Calculated properties

[HSE06] Sr2YReO6 in P21/c: theoretical bandgap energy = 1.54 eV
[HSE06] Ba2MnCmO6 in Fm-3m, #225: theoretical bandgap energy = 0.18 eV
[GW (G0W0@r2SCAN)] BiRhS in P213, #198: theoretical bandgap energy = 0.76 eV
[GW (G0W0@r2SCAN)] ZnMo2O7 in P21: theoretical bandgap energy = 5.81 eV